DFT results

Within r2SCAN meta-GGA, Zn2ZrF8 (space group C2/m, monoclinic) is found to have a hole mass (harmonic mean over directions) of 2.636 m_e.

Sr2SbBr (space group I41/amd, tetragonal) was studied in DFT-LDA, where its hole mass (harmonic mean over directions) equals 0.420 m_e, its shear modulus (Hill average) equals 19.64 GPa, its Young's modulus (Hill average) equals 49.20 GPa, its elastic constant C11 equals 93.37 GPa and its elastic constant C12 equals 10.38 GPa.